Crystal, Symmetry, System, Functional, Remark, Result
interstitial Zn in amorphous Si3N4, -, "q = +2, average of the lowest-energy sites of the cells", r²SCAN, a learned potential made the glass; the guest binds to a flaw of the glass in some cells, Bader charge of Zn 1.17 e; net spin moment 0 μB
CdS, P63mc, "Zn on Cd's site at the I2 stacking fault on (0001), charge 0", r²SCAN, -, Bader charge of Zn (on the site nearest the fault plane) 0.98 e; distance from Zn to its nearest atom (on the site nearest the fault plane) 2.37 Å; Bader charge of Zn (far from the fault) 0.99 e; distance from Zn to its nearest atom (far from the fault) 2.369 Å; relaxation volume (far from the fault) -13.1 Å³
zinc monoxide, -, "interstitial zinc paired with a silver atom occupying a zinc lattice site, q = +1", r²SCAN, -, Bader charge of Zn (mean over 2 atoms 3.3 Å from the defect's centre) 1.26 e; Bader charge of Zn (mean over 2 atoms 3.5 Å from the defect's centre) 1.25 e; Bader charge of O (mean over 2 atoms 3.6 Å from the defect's centre) -1.26 e; Bader charge of Zn (one atom 3.7 Å from the defect's centre) 1.26 e
bare amorphous InGaZnO4, -, "surface Zn atom (bonded to 3 O, and to O of the adsorbate; 1.6 Å below the adsorbate-free surface's top heavy atom) beside intact adsorbed H2O, coverage 0.86 per nm²", r²SCAN on r²SCAN+rVV10 geometries, "one small patch, and a learned potential made the glass; at best metastable, as a reacted form is lower", "Bader charge of Zn (ground state) 1.32 e; Bader charge of Zn (with the core hole, counting its charge) 1.92 e"
iridium, Fm-3m, Zn_Ir at the ISF on the (111) plane, r²SCAN, -, Bader charge of Zn (on the site nearest the fault plane) 0.70 e; distance from Zn to its nearest atom (on the site nearest the fault plane) 2.723 Å; Bader charge of Zn (far from the fault) 0.70 e; distance from Zn to its nearest atom (far from the fault) 2.716 Å; relaxation volume (far from the fault) -0.6 Å³
interstitial Zn in amorphous InGaZnO4, -, "charge: +2, configurational average over supercells", r²SCAN, a learned potential made the glass, Bader charge of Zn (at the start of migration) 1.31 e; net spin moment (at the start of migration) 0 μB; distance from Zn to its nearest atom (at the start of migration) 1.94 Å; strain energy of the glass (at the start of migration) 2.42 eV
ruthenium monoaluminide, Pm-3m, "vacancy-mediated migration of zinc, Ru-site substitutional–vacancy pair, vacancy also on the Ru site", r²SCAN, -, Bader charge of Zn (in the lowest state) -0.39 e; magnetic moment of Zn (in the lowest state) 0.0 μB; relaxation volume (in the lowest state) 0.6 Å³; shortest Zn-Al distance (in the lowest state) 2.66 Å; shortest Zn-Ru distance (in the lowest state) 2.84 Å
interstitial Zn in amorphous SiO2, -, "q = +2, average of the lowest-energy sites of the cells", r²SCAN, a learned potential made the glass, Bader charge of Zn 1.42 e; net spin moment 0 μB
gaseous zinc dichloride (ZnCl2), -, "Zn atom (bonded to 2 Cl), gas phase, single molecule", r²SCAN on r²SCAN+rVV10 geometries, -, "Bader charge of Zn (ground state) 1.06 e; Bader charge of Zn (with the core hole, counting its charge) 1.63 e"
extra Zn atom in porous organosilicate glass (SiCOH) with two methyl groups to three Si, -, "q = 0, average of the lowest-energy sites of the cells", r²SCAN, the glass is a bond-switching model, Bader charge of Zn 0.05 e; net spin moment 0 μB
TaC, Fm-3m, "Zn migration by the vacancy mechanism, on C's site, paired with a vacancy of C", r²SCAN, -, Bader charge of Zn (in the lowest state) -0.95 e; magnetic moment of Zn (in the lowest state) 0.0 μB; relaxation volume (in the lowest state) 7.6 Å³; shortest Zn-Ta distance (in the lowest state) 2.39 Å
HfN, Fm-3m, "Zn migration by the vacancy mechanism, on N's site, paired with a vacancy of N", r²SCAN, -, Bader charge of Zn (in the lowest state) -1.74 e; magnetic moment of Zn (in the lowest state) 0.0 μB; relaxation volume (in the lowest state) 12.1 Å³; shortest Zn-Hf distance (in the lowest state) 2.40 Å
an extra Zn atom in hydrogenated amorphous silicon nitride (SiN:H) with 20% H, -, "charge 0, mean over cells", r²SCAN, the glass is a bond-switching model; the guest binds to a flaw of the glass in some cells, Bader charge of Zn (at the start of migration) 0.99 e; net spin moment (at the start of migration) 0 μB; distance from Zn to its nearest atom (at the start of migration) 1.54 Å; strain energy of the glass (at the start of migration) 5.26 eV
interstitial Zn in amorphous Al2SiO5, -, "q = 0, average of the lowest-energy sites of the cells", r²SCAN, a learned potential made the glass, Bader charge of Zn 0.13 e; net spin moment 0 μB
titanium(III) nitride, Fm-3m, zinc atom occupying a titanium lattice site, r²SCAN, -, Bader charge of Zn 1.22 e; magnetic moment of Zn 0.0 μB; relaxation volume 0.8 Å³; shortest Zn-N distance 2.15 Å
one Zn atom on free-standing monolayer 1H-TaS2 with O in place of one S of the upper face, -, where it lands from above, rev-vdW-DF2, -, Bader charge of Zn 0.88 e; Hirshfeld moment of Zn 0.00 μB; net spin moment 0 μB; shortest Zn-O distance 2.01 Å; shortest Zn-S distance 2.36 Å; shortest Zn-Ta distance 3.15 Å